Computed values

HISS+SOC predicts that AgAuNiBi (#156) has a density of electronic states g(E) within roughly 0.2 eV on either side of the Fermi level of 0.318 states/eV per atom and an avg. Fermi velocity vF of 7.736 10⁵ m/s.
HSE06 predicts that Mg2CoSn (#194) (biaxial ε∥ = +1%, (0001) plane) has a density of electronic states g(E) within roughly 0.2 eV on either side of the Fermi level of 0.353 states/eV per atom.
LDA predicts that YCd4 (P21/m) (on the lattice of YGa4) (remark: doubtful: a control may not isolate what it is meant to, or may not be quite as described) has a density of electronic states g(E) within roughly 0.2 eV on either side of the Fermi level of 0.608 states/eV per atom.
WC gives D1a MoNi4 a density of electronic states g(E) within roughly 0.2 eV on either side of the Fermi level of 1.038 states/eV per atom.
r²SCAN gives TaTcIrAl (#131) a density of electronic states g(E) within roughly 0.2 eV on either side of the Fermi level of 0.102 states/eV per atom.
WC gives V3N (#182) a density of electronic states g(E) within roughly 0.2 eV on either side of the Fermi level of 1.160 states/eV per atom.
PBEsol gives WRu3 (#44) (-4.5% axial strain in the [001] direction) a density of electronic states g(E) within roughly 0.2 eV on either side of the Fermi level of 0.777 states/eV per atom, an avg. Fermi velocity vF of 4.930 10⁵ m/s, a strain energy of 44.45 meV/atom and a σ (uniaxial, tension positive) of -22.74 GPa.
r²SCAN gives Ni2PdCuSn4 (#164) a density of electronic states g(E) within roughly 0.2 eV on either side of the Fermi level of 0.470 states/eV per atom, an isotropic shear modulus μ (Hill approximation) of 46.00 GPa, an aggregate Young's modulus Y (VRH) of 121.7 GPa, a C11 of 157.8 GPa, a C12 of 92.92 GPa and a C13 of 90.48 GPa.
LDA predicts that CrIn (#227) has a density of electronic states g(E) within roughly 0.2 eV on either side of the Fermi level of 0.726 states/eV per atom, an avg. Fermi velocity vF of 3.834 10⁵ m/s and a largest atomic spin magnetic moment of 3.118 Bohr magnetons.
LAK gives NbWCN (#156) (at 12 GPa) a density of electronic states g(E) within roughly 0.2 eV on either side of the Fermi level of 0.429 states/eV per atom.
GFN1-xTB (tight binding) gives TiMo2Se6 (#156) (+3.6% [1-100]/[11-20] shear strain) a density of electronic states g(E) within roughly 0.2 eV on either side of the Fermi level of 0.536 states/eV per atom, a strain energy of 2.795 meV/atom and a shear stress of 1.367 GPa.
vdW-DF2 gives Ta4VW (#12) a density of electronic states g(E) within roughly 0.2 eV on either side of the Fermi level of 1.252 states/eV per atom.
r2SCAN+rVV10 gives Mg3Cu3P4 (#215) a density of electronic states g(E) within roughly 0.2 eV on either side of the Fermi level of 0.499 states/eV per atom.
r2SCAN+rVV10 predicts that Re2S2SeTe (Pm) has a density of electronic states g(E) within roughly 0.2 eV on either side of the Fermi level of 0.304 states/eV per atom.
PBEsol gives InGaSb2 (R-3m) a density of electronic states g(E) within roughly 0.2 eV on either side of the Fermi level of 0.572 states/eV per atom and an avg. Fermi velocity vF of 9.016 10⁵ m/s.
r²SCAN predicts that Cu4Ge (#125) (remark: doubtful) has a density of electronic states g(E) within roughly 0.2 eV on either side of the Fermi level of 0.243 states/eV per atom.